Simulation summary

[PBE0-D3(BJ)] gaseous RhCp(CO)2: minimum centre–ligand Rh–C bond length = 1.845 angstrom, length of the longest bond between the Rh center and a ligand C atom = 2.29 angstrom, IAO partial charge of the central Rh atom = 0.55 e, Bader charge on the central Rh = 0.47 e
[ωB97X-D3(BJ)] gaseous RhCp2⁻, triplet, anion of: bis(cyclopentadienyl)rhodium: smallest rhodium–carbon internuclear separation (central atom to ligand) = 2.366 angstrom, max. central atom-ligand distance d(Rh-C) = 2.491 angstrom, Cp–Rh–Cp bond angle = 180 deg
[ωB97X-D3(BJ)] gaseous RhCp(chd)⁺, doublet, cation of: (1,3-cyclohexadiene)(cyclopentadienyl)rhodium: smallest rhodium–carbon internuclear separation (central atom to ligand) = 2.150 angstrom, max. central atom-ligand distance d(Rh-C) = 2.223 angstrom, Cp-Rh-chd angle = 163 degrees
[ωB97X-D3(BJ)] gaseous RhCp(N2), name: (cyclopentadienyl)(dinitrogen)rhodium (remark: a ground state's spin is unsure): smallest rhodium–carbon internuclear separation (central atom to ligand) = 2.213 angstrom, max. central atom-ligand distance d(Rh-C) = 2.319 angstrom, Rh–N distance (center to ligand) = 2.014 angstrom, ∠(Cp_cent–Rh–N) = 141 deg
[ωB97X-D3(BJ)] gaseous Rh(MeCp)(C4H6)⁺, doublet, cation of: (butadiene)(methylcyclopentadienyl)rhodium: smallest rhodium–carbon internuclear separation (central atom to ligand) = 2.155 angstrom, max. central atom-ligand distance d(Rh-C) = 2.218 angstrom, C4H6-Rh-MeCp angle = 162 degrees
[ωB97X-D3(BJ)] gaseous RhCp(CO)(py)⁺, doublet, cation of: carbonyl(cyclopentadienyl)(pyridine)rhodium: smallest rhodium–carbon internuclear separation (central atom to ligand) = 1.932 angstrom, max. central atom-ligand distance d(Rh-C) = 2.244 angstrom, Rh–N interatomic distance = 2.100 angstrom, C–Rh–Cp(centroid) angle = 130 deg, C–Rh–N angle = 95 deg, ∠(Cp_cent–Rh–N) = 134 deg
[ωB97X-D3(BJ)] gaseous RhCp(CO)(CNMe)⁻, doublet, anion of: carbonyl(cyclopentadienyl)(methyl isocyanide)rhodium: smallest rhodium–carbon internuclear separation (central atom to ligand) = 1.803 angstrom, max. central atom-ligand distance d(Rh-C) = 2.430 angstrom, C–Rh–C angle = 90 deg, smallest C–Rh–Cp(centroid) angle = 128 deg, ∠(C–Rh–Cp)_max = 142 deg
[PBE0-D3(BJ)] gaseous Rh(C5Me5)(cod), cod: 1,5-cyclooctadiene: min. d(Rh-C) (central atom–ligand) = 2.095 angstrom, max. Rh-C bond length (central atom to ligand) = 2.269 angstrom, IAO partial charge of the central Rh atom = 0.72 e, Bader charge of the central Rh atom = 0.48 e
[ωB97X-D3(BJ)] gaseous Rh(MeCp)(C2H4)2⁻, doublet, anion of: bis(ethylene)(methylcyclopentadienyl)rhodium (remark: the ion is at best metastable): smallest rhodium–carbon internuclear separation (central atom to ligand) = 2.078 angstrom, max. central atom-ligand distance d(Rh-C) = 2.650 angstrom, C2H4-Rh-C2H4 angle = 100 degrees, smallest C2H4-Rh-MeCp angle = 129 degrees, largest C2H4-Rh-MeCp angle = 131 degrees
[PBE0-D3(BJ)] gaseous Rh(cod)Cp, cod: 1,5-cyclooctadiene: minimum centre–ligand Rh–C bond length = 2.096 angstrom, length of the longest bond between the Rh center and a ligand C atom = 2.282 angstrom, IAO partial charge of the central Rh atom = 0.72 e, Bader charge on the central Rh = 0.48 e
[PBE0-D3(BJ)] gaseous Rh(CO)3: min. d(Rh-C) (central atom–ligand) = 1.863 angstrom, max. Rh-C bond length (central atom to ligand) = 1.935 angstrom, IAO partial charge of the central Rh atom = 0.23 e, Bader charge of the central Rh atom = 0.35 e
[ωB97X-D3(BJ)] gaseous Rh(EtCp)2, name: bis(ethylcyclopentadienyl)rhodium: smallest rhodium–carbon internuclear separation (central atom to ligand) = 2.217 angstrom, max. central atom-ligand distance d(Rh-C) = 2.294 angstrom, EtCp-Rh-EtCp angle = 179 degrees
[ωB97X-D3(BJ)] gaseous RhMe(CO)3, name: tricarbonyl(methyl)rhodium: smallest rhodium–carbon internuclear separation (central atom to ligand) = 1.921 angstrom, max. central atom-ligand distance d(Rh-C) = 2.118 angstrom, minimum bond angle θ(C–Rh–C) = 83 deg, widest angle at rhodium between two Rh–C bonds = 180 deg
[ωB97X-D3(BJ)] gaseous Rh(MeCp)2, name: bis(methylcyclopentadienyl)rhodium: smallest rhodium–carbon internuclear separation (central atom to ligand) = 2.208 angstrom, max. central atom-ligand distance d(Rh-C) = 2.286 angstrom, MeCp-Rh-MeCp angle = 178 degrees
[ωB97X-D3(BJ)] gaseous RhCp(PF3)⁻, doublet, anion of: (cyclopentadienyl)(trifluorophosphine)rhodium: smallest rhodium–carbon internuclear separation (central atom to ligand) = 2.335 angstrom, max. central atom-ligand distance d(Rh-C) = 2.365 angstrom, Rh–P interatomic distance = 2.059 angstrom, ∠(Cp_cent–Rh–P) = 151 deg
[ωB97X-D3(BJ)] gaseous RhCp(CO)⁺, doublet, cation of: carbonyl(cyclopentadienyl)rhodium: smallest rhodium–carbon internuclear separation (central atom to ligand) = 1.966 angstrom, max. central atom-ligand distance d(Rh-C) = 2.247 angstrom, C–Rh–Cp(centroid) angle = 130 deg